Calculated properties

| crystal | case | method | remark | result |
|---|---|---|---|---|
| thermal ALD of CoAl on Al/Co-terminated CoAl(110) from CoCp2, then Al(CH3CH(CH2)CH3)3 | doses: 10 Pa for 2 s then 100 Pa for 10 s, with 5 s purges | a mean-field microkinetic model on r²SCAN+rVV10//rev-vdW-DF2 (worse than guessing on published processes) | this model missed its lab check; the model has no sink for the precursor's carbon, so any that stays limits growth; the slab's lower magnetic state isn't used; no growth of CoAl, with solid C favoured; that may be false, as this functional puts deposition too far uphill | net per-cycle Al growth at 100 °C 0.00 atoms/nm²; net per-cycle Co growth at 100 °C 0.00 atoms/nm²; net per-cycle Al growth at 200 °C 0.00 atoms/nm²; net per-cycle Co growth at 200 °C 0.00 atoms/nm²; net per-cycle Al growth at 300 °C 0.00 atoms/nm²; net per-cycle Co growth at 300 °C 0.00 atoms/nm² |
| thermal ALD of RuAl on Al-terminated RuAl(100) from Ru(chd)(CO)3, then AlCl3, then H2 | doses: 10 Pa for 2 s then 100 Pa for 10 s then 100 Pa for 10 s, with 5 s purges, chd: 1,3-cyclohexadiene | a mean-field microkinetic model on RPBE//rev-vdW-DF2 (worse than guessing on published processes) | this model missed its lab check; growth from the precursor alone may be false; the model has no sink for the precursor's carbon, so any that stays limits growth; no growth of RuAl; that may be false, as this functional puts deposition too far uphill | net per-cycle Al growth at 100 °C 0.00 atoms/nm²; net per-cycle Ru growth at 100 °C 0.00 atoms/nm²; net per-cycle Al growth at 200 °C 0.00 atoms/nm²; net per-cycle Ru growth at 200 °C 0.00 atoms/nm²; net per-cycle Al growth at 300 °C 0.00 atoms/nm²; net per-cycle Ru growth at 300 °C 0.00 atoms/nm² |
| thermal ALD of NiAl on Al/Ni-terminated NiAl(110) from NiCl2, then AlH3(N(CH3)3) | doses: 10 Pa for 2 s then 100 Pa for 10 s, with 5 s purges | a mean-field microkinetic model on rev-vdW-DF2 (worse than guessing on published processes) | this model missed its lab check; growth from the precursor alone may be false; the cycles deposit an excess of the co-reactant's metal, off the film's composition; the amount may depend on the film's assumed reach; the co-reactant alone keeps depositing its own metal; growth may be false, as a reactant would probably just condense | net per-cycle Al growth at 200 °C 1e+06 atoms/nm²; net per-cycle Ni growth at 200 °C 26 atoms/nm² |
| thermal ALD of Al3Ta on Al-terminated Al3Ta(110) from Ta((CH3)3CN)(N(CH3)2)3, then AlCl3, then H2 | doses: 10 Pa for 2 s then 100 Pa for 10 s then 100 Pa for 10 s, with 5 s purges | a mean-field microkinetic model on r²SCAN+rVV10//rev-vdW-DF2 (worse than guessing on published processes) | this model missed its lab check; growth from the precursor alone may be false; the model has no sink for the precursor's carbon, so any that stays limits growth; some by-products' volatility is assumed; saturation is unsure, as dense layers rebuild the surface; no growth of Al3Ta, with solid TaC favoured; that may be false, as this functional puts deposition too far uphill | net per-cycle Al growth at 100 °C 0.00 atoms/nm²; net per-cycle Ta growth at 100 °C 0.00 atoms/nm²; net per-cycle Al growth at 200 °C 0.00 atoms/nm²; net per-cycle Ta growth at 200 °C 0.00 atoms/nm² |
| thermal ALD of RhAl on Al/Rh-terminated RhAl(110) from Rh(C2H4)2Cp, then AlCl3, then H2 | doses: 10 Pa for 2 s then 100 Pa for 10 s then 100 Pa for 10 s, with 5 s purges | a mean-field microkinetic model on optB88-vdW//rev-vdW-DF2 (worse than guessing on published processes) | this model missed its lab check; the model has no sink for the precursor's carbon, so any that stays limits growth; self-limited growth, off the film's composition; not yet steady | net per-cycle Al growth at 100 °C 0.00 atoms/nm²; net per-cycle Rh growth at 100 °C 0.48 atoms/nm² |
| thermal ALD of CuAl2 on Al-terminated θ-CuAl2(001) from [Cu(iPr-amd)]2, then Al(N(CH3)2)3, then H2 | doses: 10 Pa for 2 s then 100 Pa for 10 s then 100 Pa for 10 s, with 5 s purges, iPr-amd: N,N'-diisopropylacetamidinate | a mean-field microkinetic model on rev-vdW-DF2 (worse than guessing on published processes) | this model missed its lab check; the precursor already loosens a ligand as it lands; the model has no sink for the precursor's carbon, so any that stays limits growth; saturation is unsure, as dense layers rebuild the surface; self-limited growth, off the film's composition, with solid AlN favoured; not yet steady | net per-cycle Al growth at 400 °C 0.00 atoms/nm²; net per-cycle Cu growth at 400 °C 0.15 atoms/nm² |
| AB-type thermal ALD process for Al3Sc on Al3Sc(111) terminated by both Al and Sc atoms (A = Sc(Me-amd)3, B = Al(CH3)3) | doses: 10 Pa for 2 s then 100 Pa for 10 s, with 5 s purges, Me-amd: N,N'-dimethylacetamidinate | a mean-field microkinetic model on rev-vdW-DF2 (worse than guessing on published processes) | this model missed its lab check; the precursor already loosens a ligand as it lands; the model has no sink for the precursor's carbon, so any that stays limits growth; no growth of Al3Sc, with solid C favoured; that may be false, as this functional puts deposition too far uphill; not yet steady | net per-cycle Al growth at 300 °C 0.00 atoms/nm²; net per-cycle Sc growth at 300 °C 0.00 atoms/nm² |
| thermal ALD of TiAl on Al-terminated γ-TiAl(110) from TiCpCl3, then AlH3(N(CH3)3) | doses: 10 Pa for 2 s then 100 Pa for 10 s, with 5 s purges | a mean-field microkinetic model on r²SCAN+rVV10//rev-vdW-DF2 (worse than guessing on published processes) | this model missed its lab check; the model has no sink for the precursor's carbon, so any that stays limits growth; the slab's lower magnetic state isn't used; no growth of TiAl, with solid TiC favoured; that may be false, as this functional puts deposition too far uphill; not yet steady | net per-cycle Al growth at 100 °C 0.00 atoms/nm²; net per-cycle Ti growth at 100 °C 0.00 atoms/nm² |
| thermal atomic layer deposition of Al3Ti on the aluminum-terminated (110) surface of Al3Ti from Ti(N(CH3)2)4, Al(CH3)2Cl and H2 pulsed in that order | doses: 10 Pa for 2 s then 100 Pa for 10 s then 100 Pa for 10 s, with 5 s purges | a mean-field microkinetic model on rev-vdW-DF2 (worse than guessing on published processes) | this model missed its lab check; the model has no sink for the precursor's carbon, so any that stays limits growth; saturation is unsure, as dense layers rebuild the surface; no growth of Al3Ti, with solid TiC favoured; that may be false, as this functional puts deposition too far uphill; the co-reactant alone keeps depositing its own metal; not yet steady | net per-cycle Al growth at 300 °C -0.25 atoms/nm²; net per-cycle Ti growth at 300 °C -0.084 atoms/nm² |
| thermal ALD of IrAl on Al/Ir-terminated IrAl(110) from IrCp(CO)2, then AlCl3, then H2 | doses: 10 Pa for 2 s then 100 Pa for 10 s then 100 Pa for 10 s, with 5 s purges | a mean-field microkinetic model on optB88-vdW//rev-vdW-DF2 (worse than guessing on published processes) | this model missed its lab check; the model has no sink for the precursor's carbon, so any that stays limits growth; self-limited growth, off the film's composition, with solid C favoured | net per-cycle Al growth at 400 °C 0.59 atoms/nm²; net per-cycle Ir growth at 400 °C 3.6 atoms/nm² |